monoclinic ordered Ca$_{3}$Sb$_{1.5}$P$_{0.5}$ (space group P2$_{1}$/c, #14), (1 0 $\bar{1}$) surface plane, terminated by Ca over Ca and Ca, from the bulk band edges
functional: HSE
electron affinity: 2.25 eV